First-principles data

- clinopyroxene MgGeO$_{3}$ (space group C2/c), P$_\text{O}$ center (site 2 of 3), 1 of 24 replaced: MACE-MPA-0 (machine-learned potential) substitution energy 6.59 eV
- BaRhPtIn$_{2}$ (space group P4/nmm): r2SCAN ΔE$_{f}$ -0.68 eV atom⁻¹